compound, system, method, remark, BE(O 1s) relative to E_vac of the surface prior to adsorption (single-line experimental calibration) [eV], O 1s binding energy shift relative to the substrate peak [eV]
"hydroxylated monoclinic HfO2(001), with 7.6 bridging OH per nm²", "surface O atom (bonded to H, O and Hf; accepting an H bond from O; 0.8 Å above the adsorbate-free surface's top heavy atom) beside reacted XeF2 (split into Xe (with no bond to the surface) and 2 × F (on Hf)), coverage 0.95 per nm²", HSE06 ΔSCF on r2SCAN+rVV10 geometries, "its lab check passed, but had no case like this; other products may be lower; less sure, as electrons probably drifted into a level that the hole pulls down", 540.10, 4.79